Calculated properties

Within r²SCAN, the (111) C15 erbium dialuminide surface (outermost layer 3 Al, subsurface Er) is found to have a vacuum work function of 4.4 eV.
the (20-1) monoclinic W2As3 surface (space group C2/m, no. 12) (outermost layer As, subsurface As) was studied in r²SCAN, where its vacuum work function equals 5.1 eV.
Within r²SCAN, the (111) surface of FeIr7 (space group Fm-3m) (ending in FeIr3 over 4 Ir) is found to have a vacuum work function of 5.3 eV.
Within r²SCAN, the (101) orthorhombic dicobalt carbide surface (space group Pnnm, no. 58) (outermost layer Co, subsurface C) is found to have a vacuum work function of 4.7 eV.
Within r²SCAN, the (100) orthorhombic MnFeCuGe2 surface (space group Pmma, no. 51) (outermost layer FeGe2, subsurface MnCu) is found to have a vacuum work function of 4.7 eV.
the (110) cubic titanium trialuminide surface (outermost layer TiAl, subsurface 2 Al) was studied in r²SCAN, where its vacuum work function equals 4.1 eV.
Within r²SCAN, the (100) monoclinic Mn2Ga2Ge surface (space group C2/m, no. 12) (outermost layer half a layer of Ge, subsurface MnGa) is found to have a vacuum work function of 4.3 eV.
the (012) monoclinic Fe3CoB4 surface (space group Pm, no. 6) (outermost layer 2 B, subsurface 2 Fe) was studied in r²SCAN, where its vacuum work function equals 5.1 eV.
Within r²SCAN, the (001) monoclinic La3Nb8O24 surface (space group C2/m, no. 12) (outermost layer La3O4, subsurface 8 O) is found to have a vacuum work function of 1.7 eV.
The (110) surface of Sc5Rh2In4 (space group Pbam) (ending in In over In and Rh) was studied in r²SCAN, where its vacuum work function equals 4.1 eV.
the (101) tetragonal Ti2MnCoRh2Ga2 surface (space group P-4m2, no. 115) (outermost layer MnCo, subsurface 2 Ga) was studied in r²SCAN, where its vacuum work function equals 3.4 eV.
Within r²SCAN, the (001) surface of LaPt2Ge2 (space group P21/c) (ending in Pt over LaPtGe) is found to have a vacuum work function of 4.1 eV.
Within r²SCAN, the (110) tetragonal Sr5Ag2Zn surface (space group I4/mcm, no. 140) (outermost layer half a layer of Sr2Zn2, subsurface 2 Sr) is found to have a vacuum work function of 2.6 eV.
Within r²SCAN, the (001) monoclinic Pd5Se surface (space group C2/m, no. 12) (outermost layer Se, subsurface Pd) is found to have a vacuum work function of 4.9 eV.
the (0001) hexagonal Laves phase YOs2 surface (outermost layer Y, subsurface 3 Os) was studied in r²SCAN, where its vacuum work function equals 1.8 eV.
the (110) tetragonal Sr2Mn3Bi2O2 surface (space group I4/mmm, no. 139) (outermost layer Mn (out of Mn2O2), subsurface Sr2MnBi2) was studied in r²SCAN, where its vacuum work function equals 3.7 eV.
the (010) monoclinic V8GaC4 surface (space group C2/m, no. 12) (outermost layer V8GaC4, subsurface V8GaC4) was studied in r²SCAN, where its vacuum work function equals 3.7 eV.
Within r²SCAN, the (101) surface of CuPdRhS4 (space group Imma) (ending in half a plane of Rh over Cu) is found to have a vacuum work function of 5.0 eV.
Within r²SCAN, the (101) tetragonal Cu2GaAl3 surface (space group P-4m2, no. 115) (outermost layer 2 Al, subsurface 2 Cu) is found to have a vacuum work function of 4.4 eV.
the (0001) hexagonal YbAgSi surface (space group P-62m, no. 189) (outermost layer Yb3Si, subsurface Ag3Si2) was studied in r²SCAN, where its vacuum work function equals 3.3 eV.
The (0001) surface of V2CAs (space group P63/mmc) (ending in As over V) was studied in r²SCAN, where its vacuum work function equals 5.5 eV.
Within r2SCAN+rVV10, the (100) triclinic BaAg2VSe3S surface (space group P1, no. 1) (outermost layer Ba, subsurface S) is found to have a vacuum work function of 1.8 eV.
the (100) monoclinic InIrO4 surface (space group P2_1/c, no. 14) (outermost layer O, subsurface In) was studied in r²SCAN, where its vacuum work function equals 6.9 eV.
The (100) surface of Ba3InO (space group Pm-3m) (ending in BaIn over Ba2O) was studied in r2SCAN+rVV10, where its vacuum work function equals 2.8 eV.